First-principles data

| compound | functional | remark | thermochemical threshold energy at 0 K [eV] |
|---|---|---|---|
| gas-phase negative ion formation via e⁻ + RuClBr₂ → RuBr₂ + Cl⁻ | PBE0-D3(BJ)//ωB97X-D3(BJ) | not checked against measurements | -0.97 |